zinc-blende BP in F-43m by RPBE → zone-center TO phonon frequency 791 cm⁻¹; vs lab value: zone-centre TO phonon = 101.7 meV (zincblende, 300 K)
rutile tin(IV) oxide by PBEsol (remark: the highest polar mode's) → zone-center TO phonon frequency 576 cm⁻¹
orthorhombic perovskite neodymium gallium oxide by r2SCAN (remark: the highest polar mode's) → zone-center TO phonon frequency 602 cm⁻¹
rocksalt lead monotelluride in Fm-3m by optB86b-vdW → zone-center TO phonon frequency 40.7 cm⁻¹; vs lab value: zone-centre TO phonon = 32 cm⁻¹
rocksalt stannous telluride by optB86b-vdW (remark: too near zero to be told from an imaginary frequency) → zone-center TO phonon frequency 11.4 cm⁻¹; vs lab value: zone-centre TO phonon = 3.2 meV (rock salt, 4 K)
chalcostibite copper antimony disulphide in Pnma by revPBE+D3 (remark: the highest polar mode's) → zone-center TO phonon frequency 364 cm⁻¹
beta-silver orthomolybdate by PBE+D3 (remark: D3 may have made this false; the highest polar mode's) → zone-center TO phonon frequency 764 cm⁻¹
rock-salt PbSe in Fm-3m by r2SCAN0 (remark: negative for an imaginary frequency, though too near zero to be told from a real one) → zone-center TO phonon frequency -10.6 cm⁻¹; vs lab value: zone-centre TO phonon = 44 cm⁻¹ (NaCl type, 77 K)